First-principles data

r²SCAN gives the Σ29 (520)[001] symmetric tilt grain boundary in fluorite CoSi2 a shortest cobalt-cobalt distance of 2.30 angstrom, a closest Co-Si approach of 2.17 angstrom and a shortest silicon-silicon distance of 2.33 angstrom.